Calculated properties

[DFT (r2SCAN)] VNi2Si3 (P-4m2, tetragonal): bulk modulus = 177 GPa
[DFT (PBEsol)] Fe3CoNi (R3m, rhombohedral) (remark: not the ground state): bulk modulus = 142 GPa
[DFT (PBEsol)] RbScGeCl6 (P312, trigonal): bulk modulus = 17 GPa
[PET-OMat-S (machine-learned potential)] La3YBi2Sb2 (Cmmm, orthorhombic): bulk modulus = 50 GPa
[HSEsol] LaAu3 (P63/mmc, hexagonal): bulk modulus = 95 GPa
[DFT (PBEsol)] MgHfPd2 (Cmmm, orthorhombic): bulk modulus = 103 GPa
[DFT (r2SCAN)] Sc6ON4 (C2/m, monoclinic): bulk modulus = 172 GPa
[PET-OMat-S (machine-learned potential)] Pd6AuSb2 (C2/m, monoclinic): bulk modulus = 94 GPa
[PET-OMat-S (machine-learned potential)] Ni2AgIn2 (P3m1): bulk modulus = 95 GPa
[MACE-MPA-0 (machine-learned potential)] La4Co2ZnCd2 (Pm): bulk modulus = 46 GPa
[DFT (PBEsol)] LaPtGe2 (Cmcm, orthorhombic): bulk modulus = 108 GPa
[PET-MAD-S 1.6 (machine-learned potential)] AlB3PSbAs2 (Cm): bulk modulus = 103 GPa
[SevenNet-l3i5 (machine-learned potential)] Co2Pt4AuCu (P4mm): bulk modulus = 177 GPa
[HSE12s] YCu2Si2 (Fmmm, orthorhombic): bulk modulus = 114 GPa
[PET-OMAD-S (machine-learned potential)] RbCdBiCl6 (P312, trigonal): bulk modulus = 13 GPa
[PET-OMat-S (machine-learned potential)] Mn3FeZn2Al2 (Fmmm): bulk modulus = 116 GPa